Calculated properties

[r²SCAN] Y4AsPS2 (P2/m): reflectance (450 nm) = 24 %, reflectance (550 nm) = 16 %, reflectance (633 nm) = 4 %, reflectance (650 nm) = 3 %
[r²SCAN] Ca1 O6 Rh1 Y2 (P21/c): field gradient Vzz (Y) = -10.6 ×10²¹ V/m², field gradient's asymmetry (Y) = 0.79, field gradient Vzz (Ca) = 2.09 ×10²¹ V/m², field gradient's asymmetry (Ca) = 0.38, quadrupole coupling size (Ca) = 2.06 MHz, highest NQR line (Ca) = 0.435 MHz